Al(Hf) substitutional point defect at the 180° domain wall with (010) wall plane in FE orthorhombic Pca2_1 HfO2, with the tetragonal pattern kept and the polar layers in register, at +1% biaxial strain across the polar axis, charge -1, defect at (0, 0, 0) of the non-polar parent's cell, one defect per 53 Å² of wall, wall moving with oxygen staying in its cation tetrahedron; r²SCAN on r²SCAN+rVV10 geometries (remark: not checked against measurements; uncorrected for its images' field, which can attract the wall); barrier for the wall to step through the defect (easier direction) 0.052 eV; barrier for the wall to step through the defect (harder direction) 0.337 eV; highest overall climb for the wall to pass the defect (easier direction) 0.859 eV; highest overall climb for the wall to pass the defect (harder direction) 0.860 eV